Simulation summary

Task: estimate the PBE+D3(BJ) result for Sb substituting for Se in PtSSe (space group P2/m) (12.5% Sb).
Answer: unit cell dimension a 4.829 angstrom, lattice parameter b 3.681 angstrom, c-axis lattice parameter 6.384 angstrom, average distance from the impurity site to the 3 nearest atoms 2.643 angstrom and ΔV/V (per-atom volumes) 1.374 %